rev-vdW-DF2 predicts that the CH2C* + O* → CHC* + OH* step on the (0001) surface of Ru (remark: not checked against measurements) has a reaction energy for separately adsorbed reactants and products of 0.63 eV.

rev-vdW-DF2 gives the reaction CH2C(O)CHNCHO* → OCHNCHCO* + CH2* on Cu(111) (remark: not checked against measurements) a reaction energy for separately adsorbed reactants and products of 1.41 eV.

r²SCAN+rVV10//rev-vdW-DF2 predicts that SiClCH3* dissociation to SiCH3* + Cl* on Si-terminated RhSi(011), a MnP-type structure indexed with b < a < c (remark: not checked against measurements) has a reaction energy for separately adsorbed reactants and products of -0.02 eV.

RPBE//rev-vdW-DF2 predicts that the surface reaction Al(C2H5)2(CH3O)_ads → Al(C2H5)2_ads + CH3O_ads on Al3Ta(110), Al termination (remark: this method puts whole depositions too far uphill) has a reaction energy for separately adsorbed reactants and products of 0.36 eV.

optB88-vdW//rev-vdW-DF2 predicts that the reaction TaHCp2* → TaH(Cp)* + (Cp)* on Si-terminated TaSi2(10-12) (remark: this method puts whole depositions too far uphill) has a reaction energy for separately adsorbed reactants and products of -0.87 eV.

HSE06-D3(BJ)//r²SCAN+rVV10 predicts that the etch step (*O)3ZrF + HCl(g) → (*O)2ZrClF···*OH (HCl adding across the Zr-O back bond; Zr in place of the reacting Si atom) on SiO2(101) surface in the α-cristobalite phase with a silanol number of 4.9 OH/nm² (single silanols) (periodic slab with a lateral area of 1.63 nm²) (remark: not checked against measurements) has a reaction energy from separated reactants to product of -0.68 eV and a ΔE_r for the best of the sites examined (separated reactants to product) of -0.99 eV.

r²SCAN+rVV10//rev-vdW-DF2 gives the reaction MoHCp(CO)3* → MoH(cyclo[CCHCHCHCH])(CO)3* + H* on Mo(110) (remark: this method puts whole depositions too far uphill) a reaction energy for separately adsorbed reactants and products of -0.10 eV.

RPBE//r²SCAN+rVV10 predicts that the etch step *WOF2 + *F → WOF3(g) (the W is an adatom, and takes F from the terrace) on W(110) with 3.5 F per nm² on its terrace (1.13 nm² cell) (remark: not checked against measurements; the open-shell product is less sure) has a reaction energy with the separated products as the final state of 2.95 eV, a desorption energy of the volatile product of 3.12 eV and an energy cost of releasing the gaseous product from its lowest adsorbed form found of 3.35 eV.